Calculated properties

## Zn2SnSe4 [I-4, no. 82]
MACE-MPA-0 (machine-learned potential) results
elastic constant C44: 26.65 GPa
Poisson's ratio (Hill average): 0.259
longitudinal speed of sound in a polycrystal: 3.466 km/s
transverse speed of sound in a polycrystal: 1.978 km/s
elastic Debye temperature: 218.7 K

## Cd2SeO [P-4m2, no. 115]
PBEsol results
elastic constant C44: 13.90 GPa
Poisson's ratio (Hill average): 0.408
longitudinal speed of sound in a polycrystal: 3.729 km/s
transverse speed of sound in a polycrystal: 1.471 km/s
elastic Debye temperature: 180.1 K

## UFe2Si2 [I4/mmm, no. 139]
PET-OMat-S (machine-learned potential) results
elastic constant C44: 99.01 GPa
Poisson's ratio (Hill average): 0.288

## In3Al4P4As3 [R3m, no. 160]
MACE-MPA-0 (machine-learned potential) results
elastic constant C44: 25.80 GPa
Poisson's ratio (Hill average): 0.317
Vickers hardness (empirical estimate): 4.717 GPa
longitudinal speed of sound in a polycrystal: 5.434 km/s
transverse speed of sound in a polycrystal: 2.815 km/s
elastic Debye temperature: 324.8 K